Q: What does DFT-r2SCAN give for a (101)-oriented orthorhombic MgZnZrO4 surface (space group Imma) (half a layer of Mg termination above Zn, from the bulk band edges)?
A: The E_vac − E_VBM is 5.1 eV.

Q: What does DFT-r2SCAN give for Si and Ta on each other's sites in α-Ta5Si3 (space group I4/mcm) (charge: 0)?
A: The formation energy of a close antisite pair is 4.45 eV.